Simulation summary

Compound  Symmetry  System  Functional  Remark  Result
α-Al2O3  R-3c  C on Al's site next to Ge on Al's site, charge +2, C3 symmetry, local vibrational mode: the highest of 2, 2-fold degenerate  RPBE at r²SCAN's lattice  its lab check passed, but had no case like this  harmonic wavenumber 1376 cm-1
Si(001)-2×1 with all other surface sites capped by H  -  band of the antisymmetric deformation of SiH3 bonded to Si (2 modes per cell) at the reacting site after the step Si2H6(g) → Si2H5* + H* (at the two atoms of one dimer (bare Si and bare Si)), supercell cross-section 2.4 nm²  rev-vdW-DF2  the product may have lower forms  harmonic wavenumber (intensity-weighted mean) 905 cm-1
β-Si3N4(0001) with surface densities of 6.0 nm⁻² for NH2 and 6.0 nm⁻² for NH  -  band of the antisymmetric C-H stretch of CH3 bonded to O (mixed with the symmetric C-H stretch of CH3 bonded to C; 2 modes per cell) at the reacting site after the step N-H* + Hf(MeCp)2Me(OMe) → N-Hf(MeCp)2(OMe)* + CH4, supercell cross-section 1.5 nm²  rev-vdW-DF2  such values missed their lab check in r2SCAN+rVV10; the product may have lower forms  harmonic wavenumber (intensity-weighted mean) 2939 cm-1
amorphous SiO2 with 4.1 OH/nm²  -  band of the wag of SiH2 bonded to two O (mixed with the bend of OH bonded to Si; antisymmetric Si-O stretch of O bonded to two Si; one mode per cell) at the reacting site after the step O-H* + O-SiH3* → (O)2SiH2* + H2 (earlier: SiH3(NiPr2) binds at O-H and loses NiPr2 as HNiPr2), supercell cross-section 1.5 nm²  r²SCAN+rVV10  such values missed their lab check in r2SCAN+rVV10; one small patch, and a learned potential made the glass; the product may have lower forms  harmonic wavenumber 942 cm-1